Calculated properties

InGaZnO4 (P2/m), N_{O} defect, Ga and Zn ordered in rows, charge -1, on the O site with 2 Ga at 1.90 Å and 2 Zn at 1.99 to 2.34 Å, atom: Zn with 1 N at 1.93 Å and 4 O at 2.00 to 2.48 Å, 1.9 Å from the defect by r²SCAN ΔSCF (remark: such values missed their lab check, which had only other elements) -> Zn 2p binding energy shift with respect to the pristine bulk -0.77 eV, initial-state term of ΔEB(Zn 2p) (defective minus perfect crystal) -0.51 eV, screening contribution to the Zn 2p binding-energy shift with respect to the pristine crystal -0.26 eV